compound & system & theory & remark & enthalpy relative to the separated reactants at 298 K [kJ mol⁻¹] \\
\hline
pre-reactive complex for the oxidative addition reaction MoCl4 + H2O → MoH(OH)Cl4 in the gas phase & triplet & r2SCAN-D4//ωB97X-D3(BJ) & not checked against measurements & -60.6 \\
reactant complex of the gas-phase reaction Si(OCH3)3(CH2CH2CH3) + Si(O)(OSiH3)2 → Si(OCH3)(OSiH3)2(OSi(OCH3)2(CH2CH2CH3)) & singlet; second reactant: a molecular model of a silanone, which is an Si=O; surface modeled: silica & PW6B95-D3(BJ)//ωB97X-D3(BJ) & not checked against measurements & -142.0 \\
intermediate species in the vapor-phase ligand exchange of MoOCl4 with AlH(CH3)2 producing MoH(O)Cl3 and Al(CH3)2Cl & singlet, with both the old and the new bonds & ωB97M-V//ωB97X-D3(BJ) (ωB97X-V for some structures) & not checked against measurements & -111.2 \\
product complex of the gas-phase protolysis Cu(acac)2 + HCl → Cu(acac)Cl + Hacac & doublet; Hacac: acetylacetone (enol), acac: acetylacetonate & PBE0-D3(BJ)//ωB97X-D3(BJ) & not checked against measurements & -39.4 \\
entrance complex for the PtCl(CO)2 + SiH3Cl abstraction channel of the gas-phase PtCl2(CO)2 + SiH3 reaction & doublet & PBE0-D3(BJ)//ωB97X-D3(BJ) & not checked against measurements; strong spin-orbit coupling is left out & -58.0 \\
intermediate of the gas-phase ligand exchange Co(tmeda)Cl2 + AlH3 → CoH(tmeda)Cl + AlH2Cl & quartet, with both the old and the new bonds; tmeda: tetramethylethylenediamine & PW6B95-D3(BJ)//ωB97X-D3(BJ) & not checked against measurements & -126.4 \\
reactant complex of the gas-phase reaction Mo(cyclo[CH2CHCHCHCHCHCH])(CO)2 + SiH3NHSiH3 → MoH(cyclo[CH2CHCHCHCHCHCH])(N(SiH3)2)(CO)2 & singlet; second reactant: a molecular model of an imide bridge; surface modeled: silicon nitride & PW6B95-D3(BJ)//ωB97X-D3(BJ) & not checked against measurements & -109.7 \\
reactant complex of the gas-phase reaction HfCpCl3 + Si(OH)(NH2)3 → Hf(OSi(NH2)3)Cl3 + CpH & singlet; second reactant: a molecular model of a silanol on nitride; surface modeled: silicon nitride & PBE0-D3(BJ)//ωB97X-D3(BJ) & not checked against measurements & -97.4 \\
reactant adduct in the vapor-phase ligand-exchange step MoO2F2 + AlI3 → MoO2FI + AlFI2 & singlet & PBE0-D3(BJ)//ωB97X-D3(BJ) & not checked against measurements & -96.5 \\
an intermediate of the gas-phase ligand exchange Ir(EtCp)(chd) + AlCl3 → Ir(chd)Cl + Al(EtCp)Cl2 & singlet, with both the old and the new bonds; chd: 1,3-cyclohexadiene & r2SCAN-D4//ωB97X-D3(BJ) & not checked against measurements & -15.4 \\
post-reaction complex of the ligand exchange MoO2Cl2 + Al(C2H5)3 → MoO2(C2H5)Cl + Al(C2H5)2Cl in the gas phase & singlet & PBE0-D3(BJ)//ωB97X-D3(BJ) & not checked against measurements & -173.0 \\
product complex (PC) for the silylation Al(CH3)2Cl(g) + Si2H6(g) → Al(SiH3)(CH3)Cl(g) + SiH3CH3(g) & singlet & r2SCAN-D4//ωB97X-D3(BJ) & not checked against measurements & -23.0 \\
intermediate species in the vapor-phase ligand exchange of WOF4 with AlCl3 producing WOClF3 and AlCl2F & singlet, with both the old and the new bonds & r2SCAN-D4//ωB97X-D3(BJ) & not checked against measurements & -104.7 \\
the reactant complex of the gas-phase reaction Al(CH3CH(CH3)O)(CH3)2 + Si(OH)2(OSiH3)2 → Al(OSi(OH)(OSiH3)2)(CH3)2 + CH3CH(CH3)OH & singlet; second reactant: a molecular model of a geminal silanol; surface modeled: silica & PW6B95-D3(BJ)//ωB97X-D3(BJ) & not checked against measurements & -106.6 \\
product complex of the gas-phase reaction Si(CH3)3(N(CH3)2) + Si(OH)3(Si(OH)3) → Si(CH3)3(Si(OH)3) + Si(OH)3(N(CH3)2) & singlet; second reactant: a molecular model of an oxygen vacancy, which is an Si-Si bond; surface modeled: silica & ωB97M-V//ωB97X-D3(BJ) & not checked against measurements & -72.3 \\
post-reaction complex of the ligand exchange MoO2I2 + Zn(C2H5)2 → MoO2(C2H5)I + Zn(C2H5)I in the gas phase & singlet & ωB97M-V//ωB97X-D3(BJ) & not checked against measurements & -105.9 \\